1. Ba21Si2O5 [Fd-3m]: r²SCAN mean Bader effective charge QB of Ba 0.68 e, mean Bader effective charge QB of Si -2.23 e, mean Bader effective charge QB of O -1.48 e
2. C9H13ClN2O5 [P-1]: r²SCAN+rVV10 mean Bader effective charge QB of C 0.33 e, mean Bader effective charge QB of H 0.14 e, mean Bader effective charge QB of O -1.09 e, mean Bader effective charge QB of N -1.32 e, mean Bader effective charge QB of Cl 3.31 e
3. La₂PdAu₃Zn₄ [P4̄m2]: r²SCAN mean Bader effective charge QB of La 1.65 e, mean Bader effective charge QB of Pd -0.72 e, mean Bader effective charge QB of Au -1.16 e, mean Bader effective charge QB of Zn 0.22 e
4. IrIn₂Ga [I4₁/amd]: r²SCAN mean Bader effective charge QB of Ir -1.46 e, mean Bader effective charge QB of In 0.55 e, mean Bader effective charge QB of Ga 0.36 e
5. LaAl₂ [P6₃/mmc]: r²SCAN mean Bader effective charge QB of La 1.09 e, mean Bader effective charge QB of Al -0.55 e
6. PtAu [R3̄m]: r²SCAN mean Bader effective charge QB of Pt -0.03 e, mean Bader effective charge QB of Au 0.03 e
7. ZrTi₂Ni₂Pd₂As₄ [Pm]: r²SCAN mean Bader effective charge QB of Zr 1.60 e, mean Bader effective charge QB of Ti 1.46 e, mean Bader effective charge QB of Ni -0.12 e, mean Bader effective charge QB of Pd -0.46 e, mean Bader effective charge QB of As -0.84 e
8. Ti₄AgGa₅ [P4/mmm]: r²SCAN mean Bader effective charge QB of Ti 0.95 e, mean Bader effective charge QB of Ag -0.19 e, mean Bader effective charge QB of Ga -0.73 e
9. DyMn₄Al₈ [I4/mmm]: r²SCAN mean Bader effective charge QB of Dy 1.44 e, mean Bader effective charge QB of Mn -1.19 e, mean Bader effective charge QB of Al 0.42 e
10. Hf₂TiTe₄ [C2/m]: r²SCAN+rVV10 mean Bader effective charge QB of Hf 1.57 e, mean Bader effective charge QB of Ti 1.26 e, mean Bader effective charge QB of Te -1.10 e
11. KLiMgBr₄ [P2₁/m]: r²SCAN+rVV10 mean Bader effective charge QB of K 0.86 e, mean Bader effective charge QB of Li 0.90 e, mean Bader effective charge QB of Mg 1.69 e, mean Bader effective charge QB of Br -0.86 e
12. GaSbO₃ [Pcca]: r²SCAN mean Bader effective charge QB of Ga 1.97 e, mean Bader effective charge QB of Sb 2.00 e, mean Bader effective charge QB of O -1.32 e
13. Ba₈PtIn₂ [C2/m]: r²SCAN mean Bader effective charge QB of Ba 0.73 e, mean Bader effective charge QB of Pt -1.86 e, mean Bader effective charge QB of In -1.99 e
14. LaRhSn [C2/m]: r²SCAN mean Bader effective charge QB of La 1.42 e, mean Bader effective charge QB of Rh -1.11 e, mean Bader effective charge QB of Sn -0.31 e
15. Sc2Ir3In [P-3m1]: r²SCAN mean Bader effective charge QB of Sc 1.64 e, mean Bader effective charge QB of Ir -1.34 e, mean Bader effective charge QB of In 0.73 e
16. Sc₄Ir₂Ag [R3̄m]: r²SCAN mean Bader effective charge QB of Sc 1.54 e, mean Bader effective charge QB of Ir -2.61 e, mean Bader effective charge QB of Ag -0.95 e